DFT results

Crystal; Case; Theory; Remark; Result
α-cristobalite SiO2(101) with 4.9 single silanols per nm²; "reaction O-Ta(NMe2)4* + H → O-Ta(NMe2)3* + HNMe2 (ligand's removal by a hydrogen atom; following O-H* + Ta(NMe2)5 → O-Ta(NMe2)4* + HNMe2; the grafted Ta is bonded to one O of the surface), 1.63 nm² cell"; rev-vdW-DF2//r2SCAN+rVV10; "not checked against measurements; an electron probably moves on adsorption; the surface has already gained unpaired spins"; adsorption energy before reaction (negative if bound) -0.86 eV
β-Si₃N₄(0001) slab capped with 6.0 NH₂/nm² and 6.0 NH/nm²; "etch step (*N)2(*NH)SiF + H2O(g) → (*N)2SiF(OH)···*NH2 (H2O adding across the Si-N back bond (to *NH); biaxially strained by +2%), in-plane cell area of 1.56 nm²"; HSE06-D3(BJ)//r2SCAN+rVV10; not checked against measurements; "adsorption energy before reaction (negative if bound) -0.41 eV; reaction energy (from the separated reactants to the product) 0.61 eV"
α-AlF3(01-12) at its fivefold site; ligand transfer F* + SnCl4 → Cl* + SnFCl3, which hands Cl to a top Al atom (originally bonded to 5 F), 1.92 nm² cell; r2SCAN+rVV10; not checked against measurements; adsorption energy before reaction (negative if bound) -1.50 eV
Si(110), with one H on each top Si atom; etch step (*Si)(*SiH)2SiH + H2O(g) → (*Si)(*SiH)SiH(OH) + *SiH2 (H2O breaking the Si-Si chain bond), 1.25 nm² cell; HSE06-D3(BJ)//r2SCAN+rVV10 with a ωB97M-V cluster correction; not checked against measurements; "adsorption energy before reaction (negative if bound) -0.13 eV; reaction energy (from the separated reactants to the product) 0.12 eV"
Si₀.₅Ge₀.₅(100)-(2×1) slab with every dimer atom bonded to a single Cl; "etch step (*Si)SiCl3 + HCl(g) → *SiH + SiCl4(g) (HCl breaking the last Si-Si back bond; once the site has reacted with 2 HCl), cell area 1.22 nm²"; HSE06-D3(BJ)//r2SCAN+rVV10 with a ωB97M-V cluster correction; "not checked against measurements; includes the strain of a crowded layer; one random arrangement of the alloy"; "adsorption energy before reaction (negative if bound) -0.17 eV; reaction energy (from the separated reactants to the separated products) -1.42 eV; reaction energy (from the separated reactants to the adsorbed products, before desorption) -1.94 eV; desorption energy of the gaseous product 0.52 eV"
amorphous HfF4; ligand transfer F* + Hhfac → hfac* + HF, which hands hfac to a top Hf atom (originally bonded to 6 F), 1.39 nm² cell; RPBE//r2SCAN+rVV10; "not checked against measurements; one site of one small amorphous model"; "adsorption energy before reaction (negative if bound) 0.14 eV; reaction energy (from the separated reactants to the adsorbed products, before desorption) 1.44 eV; reaction energy (from the separated reactants to the separated products, in the surface's lowest form found) 0.18 eV"
bare germanium (001) wafer surface, 2×1 reconstructed; reaction BH3(g) → BH2* + H* (dissociative adsorption) at neighbouring atoms of two dimers in one row (bare Ge and bare Ge), surface supercell of 2.56 nm²; r2SCAN+rVV10; not checked against measurements; "adsorption energy before reaction (negative if bound) -1.48 eV; reaction energy (from the separated reactants to the product) -1.26 eV"
fluorinated monoclinic ZrO2(-111), with 18.0 F per nm²; etch step HCl(g) → Cl (on 1 Zr) + H (on 1 O) (HCl splitting its H-Cl bond, starting over Zr and O), 1.33 nm² cell; RPBE//r2SCAN+rVV10; "not checked against measurements; the surface is metastable, as it has a lower form"; "adsorption energy before reaction (negative if bound) 0.29 eV; reaction energy (from the separated reactants to the product) 1.72 eV"
clean Ir(111) surface; etch step NF3(g) → F (on 1 Ir) + NF2 (on 1 Ir) (NF3 breaking its N-F bond), cell area 1.02 nm²; rev-vdW-DF2//r2SCAN+rVV10; not checked against measurements; "adsorption energy before reaction (negative if bound) -0.25 eV; reaction energy (from the separated reactants to the product) -1.85 eV"
clean GaN(0001)-2×2 with Ga adatoms; "reaction SiH4(g) → SiH3* + H* (dissociative adsorption; SiH3 goes to the Ga adatom and H to the Ga rest atom) at an adatom and the nearest rest atom (bare Ga and bare Ga), 1.05 nm² cell"; ωB97M-V//r2SCAN+rVV10; not checked against measurements; adsorption energy before reaction (negative if bound) -0.58 eV
clean β2(2×4) reconstruction of GaAs(001); reaction H2O(g) → OH* + H* (dissociative adsorption) at the two atoms of one dimer (bare As and bare As), dimer of the uppermost layer, lateral cell area of 2.55 nm²; RPBE//r2SCAN+rVV10; not checked against measurements; "adsorption energy before reaction (negative if bound) -0.29 eV; reaction energy (from the separated reactants to the product) 1.45 eV"
H-covered 4H-SiC(000-1) with bilayer steps; reaction Cl(g) + H* → HCl(g) (abstraction by a radical) at a surface Si atom at a step's edge, 2.62 nm² cell; rev-vdW-DF2//r2SCAN+rVV10; "not checked against measurements; a carrier lies partly on the slab's underside; the surface has already gained unpaired spins"; adsorption energy before reaction (negative if bound) -1.29 eV
H-covered AlN(0001); "reaction SiH4(g) + H* → SiH3* + H2(g) (exchange with a surface group; the molecule's H atom bonds to the surface group's H atom, and the rest of the molecule stays on the surface) at a surface Al atom, H on three top atoms in four, 1.00 nm² cell"; HSE06-D3(BJ)//r2SCAN+rVV10; not checked against measurements; "adsorption energy before reaction (negative if bound) -1.00 eV; reaction energy (from the separated reactants to the separated products) -0.56 eV; reaction energy (from the separated reactants to the adsorbed products, before desorption) -1.00 eV; desorption energy of the gaseous product 0.44 eV"
clean monoclinic HfO₂(-111) surface; etch step CF4(g) → CF3 (on 1 O) + F (on 1 Hf) (CF4 breaking its C-F bond), cell area 1.31 nm²; rev-vdW-DF2//r2SCAN+rVV10; not checked against measurements; "adsorption energy before reaction (negative if bound) -0.25 eV; reaction energy (from the separated reactants to the product) -1.89 eV"
hydroxylated α-Al₂O₃ substrate, (0001) face, bridging OH site density 15.3 nm⁻²; reaction O-H* + GaEt3 → O-GaEt2* + C2H6 (first ligand exchange), surface supercell of 1.37 nm²; rev-vdW-DF2//r2SCAN+rVV10; not checked against measurements; "adsorption energy before reaction (negative if bound) -1.04 eV; reaction energy (from the separated reactants to the separated products) -1.42 eV; reaction energy (from the separated reactants to the separated products, at the best site found) -1.49 eV; reaction energy (from the separated reactants to the adsorbed products, before desorption) -1.71 eV; desorption energy of the gaseous product 0.29 eV"
NiCl2(10-14); ligand transfer Cl* + Al(CH3)3 → CH3* + AlCl(CH3)2, which hands CH3 to a top Ni atom (originally bonded to 5 Cl), 1.44 nm² cell; rev-vdW-DF2//r2SCAN+rVV10; not checked against measurements; "adsorption energy before reaction (negative if bound) -1.01 eV; reaction energy (from the separated reactants to the separated products, in the surface's lowest form found) 0.30 eV"